DFT results

r²SCAN+D4 predicts that InAlSe3 in Cm (remark: doubtful) has a reciprocal of the direction-averaged inverse hole effective mass of 0.590 mₑ.

GGA-PBEsol predicts that SiGe2N4 in I-42d (-1.5% biaxial strain in the (001) plane) has an E_strain of 4.316 meV/atom and an average in-plane stress (tensile positive) of -4.129 GPa.